Computed values

monoclinic AgGe₂Br₅ (space group C2/m, monoclinic), window: 150 450 by HSE06+D3 => Raman shift of the strongest line from 150 to 450 cm⁻¹ calculated with HSE06 164 cm^-1, HSE06-calculated scattering efficiency S of the strongest Raman band in the 150–450 cm⁻¹ region 5922.4 10⁻⁹ per cm and steradian, HSE06-calculated total Raman efficiency S_tot in the 150–450 cm⁻¹ window without LO lines 6458.7 10⁻⁹ per cm and steradian, integrated intensity of the strongest Raman peak between 150 and 450 cm⁻¹ relative to the whole spectrum (HSE06) 63 %, frequency of the highest optical mode at Γ calculated with the HSE06 hybrid functional, neglecting LO–TO splitting 218 cm^-1
tetragonal ZnK₂GeSe₄ (space group I4̄2m, tetragonal), window: 150 450 by HSE06 => Raman shift of the strongest line from 150 to 450 cm⁻¹ calculated with HSE06 207 cm^-1, HSE06-calculated scattering efficiency S of the strongest Raman band in the 150–450 cm⁻¹ region 1693.3 10⁻⁹ per cm and steradian, HSE06-calculated total Raman efficiency S_tot in the 150–450 cm⁻¹ window without LO lines 2660.9 10⁻⁹ per cm and steradian, integrated intensity of the strongest Raman peak between 150 and 450 cm⁻¹ relative to the whole spectrum (HSE06) 49 %, frequency of the highest optical mode at Γ calculated with the HSE06 hybrid functional, neglecting LO–TO splitting 292 cm^-1